DFT results

CaTe (100) [Fm-3m]/YInO3 (10-10) [P63cm] interface / r2SCAN+rVV10 with HSE06 band edges / valence offset (film less substrate) 3.17 eV / conduction offset (film less substrate) 1.62 eV
amorphous Ge2Sc2O7 on GaN / r2SCAN with hybrid band edges (remark: a learned potential made the glass; this method failed a lab check: barrier for electrons) / electron barrier 1.66 eV
Al (111) [Fm-3m] on a GeAsSe (001) [Pnna] substrate, fit 2 / r2SCAN+rVV10 (remark: this method failed a lab check: work of separation) / work of separation 0.467 J/m²
CaMg2Bi2 (0001) [P-3m1]/InSe (0001) [R3m] interface / r2SCAN+rVV10 with HSE06 band edges / valence offset (film less substrate) 2.07 eV / conduction offset (film less substrate) 1.51 eV
2D heterostructure WTeSe/WSe2 / r2SCAN+rVV10 with HSE06 band edges (remark: this method failed a lab check: barrier for holes) / hole barrier from the lower sheet into the upper 0.144 eV
Cmc21 Rb2Se3(110) on I-42m Ag2BaGeS4(100) / r2SCAN+rVV10 with HSE06 band edges / valence offset (film less substrate) -0.240 eV / conduction offset (film less substrate) -0.323 eV
InGaAs2 (001) covered by Pt2Si / r2SCAN with HSE06 band edges (remark: this method failed a lab check: a barrier's change between two contacts on one III–V crystal; this method failed a lab check: a barrier's change between two nitrides or other such compounds on Si or Ge) / electron barrier 0.154 eV / hole barrier 0.365 eV
WTe2 (001) [Pmn21] on a PbTiO3 (110) [Pm-3m] substrate / r2SCAN+rVV10 (remark: this method failed a lab check: work of separation) / work of separation 0.373 J/m²
HfO2 (100) [P42/nmc]/InAs (110) [F-43m] interface / r2SCAN+rVV10 with HSE06 band edges / valence offset (film less substrate) -3.35 eV / conduction offset (film less substrate) 2.66 eV
2L-LiOH / r2SCAN+rVV10 / work of separation 0.303 J/m² / shear stiffness 6.02 GPa/nm / gap between the layers' outermost nuclei 0.581 Å
InAs (110) [F-43m]/SrZrO3 (110) [Pm-3m] interface / r2SCAN+rVV10 with HSE06 band edges / valence offset (film less substrate) 3.05 eV / conduction offset (film less substrate) -1.51 eV
ErYAl2O6 in Pmc21 / r2SCAN, of the electrons alone, at long wavelengths / refractive index 1.952 / birefringence 0.033
AlTi4N3 (0001) [P63/mmc] on a Zn2SnO4 (101) [Imma] [spinel (111)] substrate / r2SCAN+rVV10 / shortest distance across 2.05 Å / interface dipole 0.902 eV
AgV/amorphous ZrO2 / r²SCAN (remark: a learned potential made the glass) / work function of the parted electrode 3.95 eV / unrelaxed work of separation 1.14 J/m²
CdS (10-10) [P63mc] contacted by Mo2N (001) [I41/amd] / r2SCAN+rVV10 with HSE06 band edges (remark: this method failed a lab check: a barrier's change between two metals on one substrate) / electron barrier -0.00886 eV / hole barrier 2.20 eV
Si2CN4 (100) [Aea2]/PbTe (100) [Fm-3m] interface / r2SCAN+rVV10 with HSE06 band edges / valence offset (film less substrate) -1.81 eV / conduction offset (film less substrate) 3.58 eV